Simulation summary

Compound	Symmetry	Method	Bulk resistivity at room temperature [μΩ cm]
PtRh	P-3m1	DFT (PBEsol)	13.6